{"formula": "TaNi2", "sg": "Fmmm", "xc": "vdW-DF2", "electronic DOS in a window of about ±0.4 eV centered on the Fermi energy [states/eV per atom]": 0.551}
{"formula": "Ti2VMo5", "sg": "I4/mmm", "case": "neutral Mo_{V} center, 32-atom simulation cell", "xc": "r²SCAN+D3(BJ)-ATM", "electronic DOS in a window of about ±0.4 eV centered on the Fermi energy [states/eV per atom]": 0.946}
{"formula": "ScIrGa2", "sg": "P2_1/m", "case": "Zr_{Sc} center, sublattice concentration 1/8", "xc": "HSE06 hybrid DFT", "electronic DOS in a window of about ±0.4 eV centered on the Fermi energy [states/eV per atom]": 0.433}
{"formula": "YSc2Pt9", "sg": "P4/mmm", "xc": "DFT (PBEsol)", "electronic DOS in a window of about ±0.4 eV centered on the Fermi energy [states/eV per atom]": 0.625}
{"formula": "MgV4AlC2", "sg": "P-6m2", "case": "neutral Vac_{Al} center, 32-atom simulation cell", "xc": "v2-sregTM", "electronic DOS in a window of about ±0.4 eV centered on the Fermi energy [states/eV per atom]": 0.686}
{"formula": "Pt3TeS2Se3", "sg": "P3m1", "case": "neutral V_{Pt} center (next to 3 Se and 3 Te), 36-atom simulation cell", "xc": "DFT (PBEsol)", "electronic DOS in a window of about ±0.4 eV centered on the Fermi energy [states/eV per atom]": 0.289}
{"formula": "TaPtS2Se2", "sg": "P3m1", "case": "neutral V_{Se} center (next to 3 Pt), 24-atom simulation cell", "xc": "DFT-LDA", "electronic DOS in a window of about ±0.4 eV centered on the Fermi energy [states/eV per atom]": 0.391}
{"formula": "Ta5CN4", "sg": "P-6m2", "case": "W substituting for Ta (site 3 of 3), 20% W", "xc": "HSE06 hybrid DFT", "electronic DOS in a window of about ±0.4 eV centered on the Fermi energy [states/eV per atom]": 0.190}
{"formula": "Ti2Cr2C3N", "sg": "R-3m", "xc": "r²SCAN-L", "electronic DOS in a window of about ±0.4 eV centered on the Fermi energy [states/eV per atom]": 0.576}
{"formula": "MoP", "sg": "P3m1", "case": "Pt_{Mo} center, sublattice concentration 1/18", "xc": "DFT-LDA", "electronic DOS in a window of about ±0.4 eV centered on the Fermi energy [states/eV per atom]": 0.405}
{"formula": "Ti2Cu2Al11Ga", "sg": "P1", "case": "dopants far apart", "xc": "DFT-LDA", "electronic DOS in a window of about ±0.4 eV centered on the Fermi energy [states/eV per atom]": 0.354}
{"formula": "Ta2NbFe8Ga", "sg": "P3m1", "xc": "SOGGA11", "remark": "doubtful", "electronic DOS in a window of about ±0.4 eV centered on the Fermi energy [states/eV per atom]": 1.307, "degree of spin polarisation around E_F [%]": -0.84, "maximum local spin moment [μB]": 1.091}
{"formula": "Y6SbP2Se3", "sg": "P-1", "case": "C substituting for P, 1 in 6", "xc": "r2SCAN meta-GGA", "electronic DOS in a window of about ±0.4 eV centered on the Fermi energy [states/eV per atom]": 0.291}
{"formula": "Ru4SeCl9Br2", "sg": "P1", "case": "intermediate pair configuration", "xc": "r²SCAN+D3(BJ)-ATM", "electronic DOS in a window of about ±0.4 eV centered on the Fermi energy [states/eV per atom]": 0.620}
{"formula": "Ti2MoPd", "sg": "P4/mmm", "case": "W_{Mo} center, sublattice concentration 1/8", "xc": "MS0", "electronic DOS in a window of about ±0.4 eV centered on the Fermi energy [states/eV per atom]": 0.697}
{"formula": "V3Ni4Si4", "sg": "Immm", "case": "Ge_{Si} center (8-fold site), sublattice concentration 1/12", "xc": "BLYP", "electronic DOS in a window of about ±0.4 eV centered on the Fermi energy [states/eV per atom]": 0.859, "maximum local spin moment [μB]": 0.021}